Calculated properties

Na3CuGeSi3 [Pmn21] | DFT (r2SCAN) | B_0: 36 GPa